DFT results

[DFT (PBEsol)] ordered Si0.5Ge2.5N4 (space group R-3m): directional harmonic mean hole mass ⟨1/mh*⟩⁻¹ = 0.756 mₑ